r2SCAN+rVV10 gives YScTe3 in No. 10 a heat of formation of -1.55 eV per atom.
r²SCAN predicts that Ba2Ti2Te5 in No. 13 has a V/N of 34.8 Å³/atom.
r²SCAN gives Mg3GePo4 in Pm-3m a V/N of 28.9 Å³/atom.
r²SCAN gives Li2NiSc2S5 in No. 166 (remark: the magnetic order is undecided) a maximum local magnetic moment of 1.22 μ_B, a saturation magnetization of 0.10 T, a magnitude of the spin polarisation of the Fermi-level density of states of 53 % and an energy advantage of parallel spin alignment over the best alternative arrangement of 0.0 meV per magnetic atom.
HSE predicts that Sr2N2Se in I41/amd has a theoretical Eg of 1.77 eV.
r2SCAN+rVV10 predicts that BiFeInTe4 in No. 7 has a maximum local magnetic moment of 3.12 μ_B, a saturation magnetization of 0.00 T and an energy advantage of parallel spin alignment over the best alternative arrangement of -268 meV per magnetic atom.
r²SCAN gives Fe2SiN3 in No. 36 a mass density of 4.75 g/cm3, a ΔE vs. competing phases of 62 meV per atom, a cohesive energy of 5.25 eV per atom and a density of states at the Fermi level of 0.23 per eV per atom.
r²SCAN predicts that Nb2V5O10 in No. 2 has a magnetic moment per atom of 0.00 μ_B/atom.